(20-21) grain boundary in Ru with O in hole 1 and C in hole 3 and its roomy atom taken out by PET-MAD (a learned potential) → GB segregation energy E$_{seg}$ per defect -1.03 eV, grain boundary excess volume 0.926 Å
Al for Si in plane 2 (site 1, with 4 Si as neighbours) at a contact of amorphous Ti0.50Si0.50 on Si, sample 14 by a tunnelling model on HSE06 + SOC → log10(contact resistivity in ohm-cm²) -8.69
oxygen on a monolayer of Ru on Ag(111) at -4.5% strain by PET-MAD (a learned potential) → adsorption energy E$_{ads}$ of O at 1/4 monolayer -4.33 eV, differential O adsorption energy from 1/4 to 1/2 ML -3.91 eV, oxygen adsorption energy for the coverage step from 1/2 to 1 ML -3.08 eV, perpendicular O vibrational frequency at 1/4 ML 461 1/cm
the insertion of AlBr into H3Si-SiH3 by CCSD(T) (PySCF, jul-cc-pV(D+d)Z) → insertion barrier ΔE‡ 153.01 kJ/mol, singlet–triplet splitting of the attacking species 275.50 kJ/mol
a Σ17(410) grain boundary in Mo, second form, with C in hole 1 and C in hole 2 and O for its tight atom by LDA (CP2K, unrelaxed, minimal basis) → specific resistance 0.741 fΩ m²
S-doped a-Ti$_{0.50}$Si$_{0.50}$/Si contact (wide sample 8, dopant on Si site 15 in the film, next to 6 Ti + 2 Si) by a tunnelling model on r2SCAN (VASP, relaxed) → log10(contact resistivity in ohm-cm²) -9.10
oxygen on Co(0001) at +7% strain by BEEF-vdW (VASP) → adsorption energy E$_{ads}$ of O at 1/4 monolayer -2.82 eV, differential O adsorption energy from 1/4 to 1/2 ML -2.10 eV, work function shift at 1/4 ML coverage 0.47 eV, perpendicular O vibrational frequency at 1/4 ML 407 1/cm
Sb substituting for Si in plane 5 (site 8, 4 Si neighbors) at the a-Ti$_{0.50}$Si$_{0.50}$/Si interface, wide sample 1 by r2SCAN (VASP, relaxed) → segregation energy relative to the bulk -0.264 eV, electron injection barrier shift -0.324 eV, V$_{doped}$ − V$_{undoped}$ 3.48 Å^3